Calculated properties

- BaSe2 (C2/c): r2SCAN+rVV10 magnetization M 0.00 μ_B/atom
- melilite-type BeCa2Si2O7: r2SCAN degree of elongation of the equilibrium particle shape 1, flatness of the crystal's equilibrium form 1.2, Wulff area fraction of the main facet family 40 %, Wulff-shape surface energy Σγ_hkl A_hkl/ΣA_hkl 1.193 J/m², E_form (5 nm NP) -3.129 eV per atom, Wadell sphericity of the Wulff polyhedron 0.94
- monoclinic double perovskite MnNiLu2O6: r2SCAN+U+rVV10 shear modulus μ 98 GPa, elastic modulus (E) 254 GPa
- HgTh2(332) slab (I4/mcm): r2SCAN work function φ 3.52 eV
- Ga3Nb5(101) slab (I4/mcm): r2SCAN work function φ 4.03 eV
- sillenite Bi12PbO20: HSE06 with spin-orbit coupling where it matters, at 300 K electron density-of-states effective mass (HSE06) 3.43 m_e
- GaRh7 (Fm-3m): r2SCAN theoretical bandgap energy 0.00 eV
- Ta3NbC4 (P-6m2): r2SCAN heat of formation -0.68 eV per atom